Simulation summary

We ran LAK on r2SCAN geometries on an O atom (bonded to 3 In and 1 Zn at 2.11 to 2.18 Å) in amorphous In-Ga-Zn-O (In:Ga:Zn = 3:1:1) (defect-free, quenched sample 8) (remark: such values missed their lab check; a learned potential made the glass) and found that its quadrupole coupling C_Q of ¹⁷O is 1.36 MHz.
When the RhAl/Ga$_{0.67}$Sc$_{0.33}$N/RhAl stack in short circuit ((0001)-oriented wurtzite film, Rh-terminated (001) electrodes) (8 cation planes thick, ordered alloy with zigzag chains of the rarer cation, CsCl-type RhAl strained to fit the film, abrupt single-domain model, at the interface that the polarization points toward) is calculated with r2SCAN+rVV10 (remark: not checked against measurements), the areal density of contacts from the film's N to the electrode's Rh is 2.3 per nm², the shortest length of contacts from the film's N to the electrode's Rh is 2.40 Å, the mean length of contacts from the film's N to the electrode's Rh is 2.40 Å, the areal density of contacts from the film's Ga to the electrode's Rh is 21.1 per nm², the shortest length of contacts from the film's Ga to the electrode's Rh is 2.53 Å and the mean length of contacts from the film's Ga to the electrode's Rh is 2.73 Å.
When B at an interstitial site (B$_{i}$) in rhombohedral MoS$_{2}$ is calculated with DD-RSH-CAM, the distance from the B atom to its nearest neighbour, S (charge -2) is 1.70 Å.
When the reaction WCl5(g) + 9 SiH3Cl(g) → WSi2(s) + 7 SiCl2(g) + 27/2 H2(g) is calculated with CCSD(T) with measured sublimation enthalpies and rev-vdW-DF2's formation energy of the solid, the reaction enthalpy at 298 K is 4.90 eV.
We ran r2SCAN on a Ga atom (bonded to 4 O; 3.96 Å from the defect) at an O vacancy (charge 0; the missing O was bonded to 3 In; nearest metals In at 1.5 Å, In at 2.3 Å, In at 2.8 Å, In at 3.8 Å and In at 3.9 Å) in amorphous In-Ga-Zn-O (In:Ga:Zn = 4:1:1) (remark: such values missed their lab check; a learned potential made the glass; includes a lasting rearrangement of the glass) and found that its quadrupole coupling C_Q of ⁷¹Ga is -16.5 MHz and its field-gradient asymmetry η is 0.47.
When B on Si's site next to Sb on Si's site in zinc-blende SiGe (F-43m) (an ordered alloy, charge 0, Cs symmetry, local vibrational mode: the 2nd highest of 3) is calculated with HSE06 at r2SCAN's lattice, the harmonic wavenumber (64-site cell, one k-point) is 577 cm-1.
We ran LAK on r2SCAN geometries on an O atom (bonded to 1 In, 1 Ga and 1 Zn; 2.91 Å from the defect) at an O vacancy holding one H (charge -1; as H on metal; the missing O was bonded to 3 Ga; nearest metals Ga at 1.7 Å, Ga at 1.7 Å, Ga at 1.7 Å, Ga at 3.5 Å and Ga at 3.7 Å) in amorphous In-Ga-Zn-O (In:Ga:Zn = 1:4:1) (remark: such values missed their lab check; a learned potential made the glass; metals trap two of the electrons, and in HSE06 such forms are almost never as stable as charge +1; the sign means little, as η is near 1) and found that its quadrupole coupling C_Q of ¹⁷O is -4.36 MHz.
We ran r2SCAN on r2SCAN+rVV10 geometries on a surface Si atom (bonded to 3 Co and 2 Si, and to Cl of the adsorbate; level with the adsorbate-free surface's top heavy atom) beside reacted SnCl4 (split into Cl2Sn (on Co and Si) and 2 × Cl (on Co and Si)) on bare CoSi2(111), ending in a Si-Co-Si trilayer (coverage 0.91 per nm²) (remark: other products may be lower) and found that its Bader charge of Si (ground state) is 0.85 e and its Bader charge of Si (with the core hole, counting its charge) is -0.06 e.
We ran PBEsol on r2SCAN geometries on Y on Hf's site in HfB2 (P6/mmm) (rich limits set by the pure elements or spontaneous vacancies, ignoring other compounds) (remark: not checked against measurements; may not be converged with the cell's size) and found that its solution energy (Hf-rich, Y from bulk Y) is 1.26 eV and its solution energy (B-rich, Y from bulk Y) is -1.97 eV.
When an In atom (with a share of the trapped electrons; neighbours O at 2.17, 2.18, 2.18 and 2.24 Å; nearest metal Ga at 3.09 Å; 1.96 Å from the defect) at an O vacancy (charge 0; the missing O was bonded to 3 In and 1 Ga; nearest metals Ga at 1.5 Å, In at 2.0 Å, In at 2.4 Å, In at 2.5 Å and Ga at 3.5 Å) in a-InGaO (In:Ga = 1:1) is calculated with r2SCAN (remark: a learned potential made the glass), the gain of s electrons in the atom's sphere (relative to the same atom without the defect) is 0.10.
When N replacing O complexed with N replacing O (N$_{O}$–N$_{O}$) in cubic Y$_{2}$O$_{3}$ (Ia$\bar{3}$) (charge +1, C2 symmetry) is calculated with HSE06 at r2SCAN's lattice, the bond length N-N (at the defect) is 1.376 Å.
When Sr on Ta's site in ferroelectric LiTaO3 (R3c) is calculated with HSE06, the highest stable charge is 3 e and the lowest stable charge is -3 e.
When an In atom (bonded to 5 O; 2.89 Å from the defect) at an O vacancy (charge 0; the missing O was bonded to 2 In and 1 Ga; nearest metals Ga at 1.6 Å, In at 1.7 Å, In at 2.7 Å, In at 2.9 Å and Ga at 3.4 Å) in a-InGaO (In:Ga = 1:2) is calculated with LAK on r2SCAN geometries (remark: such values missed their lab check, which had only other elements; a learned potential made the glass), the quadrupole coupling C_Q of ¹¹⁵In is 191 MHz.
When the reaction Al-O + NH3 → Al-NH2 + H-O of one molecule with one Al-O bond in amorphous Al3O3N (at one 1.78 Å bond picked for a low transition state and for a low product, with the attacked Al bonded to 4 O and 1 N, and the leaving O to 3 Al at angles of 131° and 134° to the bond) is calculated with PBE0-D3(BJ) on r2SCAN+rVV10 geometries (remark: not checked against measurements; a learned potential made the glass; other bonds change too; the search is unsure in glasses with a metal), the energy of the molecule beside the bond before it reacts (relative to the free gas and the empty glass) is 0.24 eV.
When gaseous Mo(NHSi(NH2)3)(CO)2(NO) is calculated with ωB97X-D3(BJ), the dipole moment is 5.99 D.
We ran r2SCAN with HSE06 band edges + a hydrogenic model with r2SCAN's band mass on Au at an interstitial site (Au$_{i}$) in ZnInGaO$_{4}$ (R3m) (remark: a lower state may be missing; spin-orbit coupling matters here, and is left out; less sure for a partly filled d or f shell; the host's gap may be too narrow) and found that its transition level above valence band (+1/0) is 3.00 eV and its transition level below conduction band (+1/0) is 0.03 eV.
We ran DD-r2SCAN on B replacing Al complexed with Ca replacing Al (B$_{Al}$–Ca$_{Al}$) in w-AlN (in its lowest form at each charge) (remark: not checked against measurements) and found that its transition level above valence band (0/-1) is 2.12 eV, its pressure coefficient of the transition level's height above the valence band (0/-1) is -12 meV/GPa and its pressure coefficient of the transition level's depth below the conduction band (0/-1) is 56 meV/GPa.
When C replacing O complexed with La replacing Hf (C$_{O}$–La$_{Hf}$) in baddeleyite-type HfO$_{2}$ (charge -2, spin 1/2, on the O site with 4 Hf at a mean 2.20 Å, about C1 symmetry, nucleus: O with 4 Hf at 2.09 to 2.34 Å, 2.65 Å from the atom with the most spin) is calculated with r2SCAN on HSE06 geometries (remark: the sign means little, as η is near 1), the quadrupole coupling eQVzz/h of ¹⁷O is -0.89 MHz.
We ran PBEsol on HSE06 geometries on Al on Zr's site next to Ta on Hf's site in HfZrO4 (Pc) (polar orthorhombic phase, Hf and Zr in alternate (001) planes, charge -1, spin 1/2, about C1 symmetry, nucleus: O with 1 Ta at 2.01 Å, 1 Zr at 2.14 Å and 1 Hf at 2.16 Å, 2.01 Å from the atom with the most spin) and found that its isotropic ¹⁷O hyperfine coupling a is 3.57 MHz, its axial ¹⁷O hyperfine coupling b (A∥ = a + 2b) is -2.15 MHz, its quadrupole coupling eQVzz/h of ¹⁷O is 1.72 MHz and its net spin on the atom (in its Voronoi cell) is 0.027 electrons.
We ran r2SCAN on an added carbon atom in amorphous W$_{2}$N (in one cell, at the most stable site, with nearby atoms W 2.11, W 2.14, W 2.15, W 2.21, W 2.21, W 2.21 Å away) (remark: a most stable site has a host atom moved to another place, and a lower one may have been missed; a learned potential made the glass) and found that its Bader charge of C is -1.66 e, its rough partial volume of C is 4.5 Å³ and its largest displacement of a host atom (one of N) is 3.10 Å.
We ran PBE0-D3(BJ)/SMD//B3LYP-D4 on B-O hydrolysis in [BF$_{3}$-OSiH$_{3}$]⁻, a cluster representing borosilicate glass (aq) (3 further explicit waters, in pure water, direct path with no adduct) (remark: this method missed its lab check) and found that its Gibbs energy barrier at 25 °C (largest rise from the reactants or any minimum reached first) is 161.5 kJ/mol and its log10 of the Eyring rate per bond in s⁻¹ (25 °C, in pure water) is -15.5.
When Al in place of Hf paired with a vacancy of O at the head-to-tail 90° domain wall on (011) in polar orthorhombic (Pca21) HfO2 (a twin that exchanges b and c, by the operation (a,c,b), charge +1, defect at (0.5, 0, 0.5) and (0.25, -0.25, 0.75) of the non-polar parent's cell, 3-fold O site, one defect per 74 Å² of wall, wall moving with oxygen staying in its cation tetrahedron) is calculated with LDA on r2SCAN+rVV10 geometries (remark: not checked against measurements; the periodic cell distorts the wall's potential step; the wall slides freely from some places; only estimated from the clean wall's barrier; uncorrected for its images' field, which can attract the wall), the highest overall climb for the wall to pass the defect (easier direction) is 0.569 eV and the highest overall climb for the wall to pass the defect (harder direction) is 1.525 eV.
We ran DD-PBE0 on HSE06 geometries on Ca replacing Ga complexed with Cl replacing O (Ca$_{Ga}$–Cl$_{O}$) in beta-Ga$_{2}$O$_{3}$ (C2/m) (charge +2, spin 1, on the Ga site with 4 O at a mean 1.84 Å and the O site with 3 Ga at a mean 1.91 Å, about C1 symmetry, nucleus: Ga with 6 O at 1.88 to 2.07 Å, 3.89 Å from the atom with the most spin) and found that its quadrupole coupling eQVzz/h of ⁶⁹Ga is -28.3 MHz and its net spin on the atom (in its Voronoi cell) is -0.011 electrons.
We ran r2SCAN on an O atom (neighbours Ga at 1.82 Å (which has 4 O), Zn at 1.91 Å (4 O), Zn at 1.94 Å (4 O); 2.64 Å from the defect) at interstitial H (charge -1; as H on metal; nearest metals Zn at 1.6 Å, Ga at 1.9 Å, Ga at 2.7 Å, Zn at 2.7 Å and Zn at 3.6 Å) in amorphous In-Ga-Zn-O (In:Ga:Zn = 1:3:2) (remark: not checked against measurements; a learned potential made the glass; usually not the lowest form at this charge; without the cell's charged background, about 0.2 eV higher per unit of positive charge; with the core hole its sign may differ) and found that its initial-state O 1s binding-energy shift (relative to its element's mean in the defect-free film) is -0.76 eV and its initial-state O 1s binding-energy shift (relative to the same atom without the defect) is -1.01 eV.
We ran r2SCAN on F replacing O complexed with H at an interstitial site (F$_{O}$–H$_{i}$) in quartz-type GeO$_{2}$ (charge 0) (remark: such values missed their lab check) and found that its initial-state Ge 2p binding-energy shift from the perfect crystal (one atom 3.9 Å from the defect's centre) is -0.07 eV and its initial-state O 1s binding-energy shift from the perfect crystal (one atom 3.9 Å from the defect's centre) is 0.10 eV.
We ran r2SCAN+rVV10 on the reaction Te-O + NH3 → Te-NH2 + H-O of one molecule with one Te-O bond in TeO$_{2}$ in the amorphous state (at one 1.95 Å bond picked for a low transition state, with the attacked Te bonded to 4 O, and the leaving O to 2 Te at an angle of 134° to the bond, with the molecule beside it, before it reacts) (remark: a learned potential made the glass) and found that its Bader charge of the attacked Te is 2.35 e, its Bader charge of the leaving O is -1.20 e, its Bader charge of the molecule's N is -1.26 e and its Bader charge of the transferred H is 0.52 e.
We ran HSE06 on r2SCAN+rVV10 geometries on polar orthorhombic HfO$_{2}$ (space group 29) with cation-site Y at 6.25% and compensating O vacancies on 1.56% of the O sublattice ((001) film at +1% biaxial strain, one quasi-random Hf30Y2O63 cell, lowest unconstrained path found for polarization reversal in 32 formula units) and found that its theoretical band gap (at the transition state) is 5.3 eV.
We ran r2SCAN-D4//ωB97X-D3(BJ) on the gas-phase reaction SiBr$_{3}$F + HF → SiBr$_{2}$F$_{2}$ + HBr (remark: the same calculation in ωB97M-V missed its lab check on activation energies) and found that its activation enthalpy at 298 K (from separated reactants, singlet path) is 93.3 kJ/mol.
When [WO$_{2}$(C$_{3}$H$_{2}$O$_{4}$)(OH)$_{2}$]2- + C$_{3}$H$_{4}$O$_{4}$ = [WO$_{2}$(C$_{3}$H$_{2}$O$_{4}$)$_{2}$]2- + 2 H$_{2}$O (aqueous) (ligand, in any protonation state: malonate) is calculated with r2SCAN-D4/SMD//B3LYP-D4 with 12 explicit outer waters (remark: not checked against measurements, and ωB97M-V/SMD's mean absolute error on binding constants is 2.5 log units), the log10 of the equilibrium constant at 25 °C is 0.1.
When the gas-phase dissociation MoO2H(iPr-amd) → MoO2H + iPr-amd (iPr-amd: N,N'-diisopropylacetamidinato) is calculated with r2SCAN-D4//ωB97X-D3(BJ) (remark: not checked against measurements), the bond dissociation energy at 0 K is 4.50 eV.
We ran rev-vdW-DF2 on an ordered monolayer of the carboxylic acid C5H10O2 (R-COOH → RCOO* + H*, R = butyl, H* on a surface anion) on bare rutile SnO$_{2}$(110) (3.11 molecules per nm², 2 per cell) (remark: sensitive to the slab's thickness) and found that its number of gauche bonds in the tails is 0 per cell, its mean number of bonds to the surface is 1.5 per molecule and its mean bond length from the molecule's O to the surface's Sn is 2.17 Å.
We ran r2SCAN on the (100) surface of Ti2N (P42/mnm) (anti-rutile-type structure, 19.7 Å slab, relaxed in the 1×1 cell, cut between atomic planes 0.46 Å apart, with Ti outermost on both sides, for the N atom 0.64 Å below the outermost atom) (remark: r2SCAN probably overstates the clean faces' magnetism) and found that its outward displacement from the bulk site is 0.16 Å, its lateral displacement from the bulk site is 0.00 Å, its Bader charge is -1.88 e, its shortest N-Ti distance is 1.988 Å and its atomic magnetic moment is 0.05 μB.